First-principles data

1. Ge$_{2}$MnTe$_{4}$ in C2/m: MGGAC electronic DOS in a window of about ±0.4 eV centered on the Fermi energy 0.350 states/eV per atom, degree of spin polarisation around E$_{F}$ 7.59 %, largest atomic spin magnetic moment 4.134 μB
2. Ta$_{2}$VCu in P4$_{2}$/mmc: hybrid DFT (HSE06) electronic DOS in a window of about ±0.4 eV centered on the Fermi energy 0.601 states/eV per atom, degree of spin polarisation around E$_{F}$ 17.73 %, largest atomic spin magnetic moment 1.976 μB
3. ordered AgBr$_{0.5}$I$_{0.5}$Cl in P1: r²SCAN+D3(BJ) electronic DOS in a window of about ±0.4 eV centered on the Fermi energy 0.527 states/eV per atom, max. Γ phonon freq. (computed cell) 261.9 1/cm, enthalpy of mixing ΔH$_{mix}$ from the Pm end members Ag$_{2}$BrCl$_{3}$ and Ag$_{2}$BrI$_{3}$ -8.707 meV/atom
4. InGa$_{6}$N$_{4}$Sb$_{3}$ in Cm: mTASK electronic DOS in a window of about ±0.4 eV centered on the Fermi energy 0.185 states/eV per atom